Computed values

We ran SCAN on B2 Ti1 W1 [Amm2] (remark: doubtful: it includes the strain energy of another functional's geometry) and found that its ΔH_f is -0.8 eV/atom.

We ran PET-OMat-S (machine-learned potential) on Ag1 Ga1 Sr2 [R3m] and found that its lowest optical phonon frequency at Γ (imaginary shown as negative) is 69.48 cm-1.